DFT (r2SCAN) predicts that a two-dimensional (2D) nanosheet of Bi6Sb2Se11S has an ionization potential (IP) of 5.93 eV.
HSE06@PBE predicts that a two-dimensional (2D) nanosheet of guanajuatite (bismuth(III) selenide) (number of layers: 1) has an ionization potential (IP) of 5.94 eV.